First-principles data

Formula	Symmetry	Method	Result
SrCaMnSb2	Pna21	DFT (r2SCAN)	ΔE vs. competing phases 10 meV per atom
WAsOF7	No. 11	r2SCAN+D4	ΔE vs. competing phases 16 meV per atom
Ag3Ni2F7	Cm	r2SCAN+U	ΔE vs. competing phases 12 meV per atom
Mg2NiRu3Sn2	No. 160	DFT (r2SCAN)	ΔE vs. competing phases -1 meV per atom; total density of states (TDOS) at E_F 0.35 per eV per atom
NaSbSe2	No. 166	DFT (r2SCAN)	ΔE vs. competing phases 33 meV per atom
Rb2KYBr6	No. 84	r2SCAN+rVV10	ΔE vs. competing phases -1 meV per atom
FeInO3	No. 160	r2SCAN+U	ΔE vs. competing phases 24 meV per atom
NaFe2F6	P2	r2SCAN+U	ΔE vs. competing phases 44 meV per atom